With hybrid DFT (HSE06), we obtain for trigonal Sr2LaFe3O9 (space group P-3m1, #164) an energy of formation of -2.27 eV/atom.

Calculations on BaCa3CdTe5 (space group Cm) with PET-OMAD-S+D3(BJ) (machine-learned potential) yield an energy of formation of -1.37 eV/atom.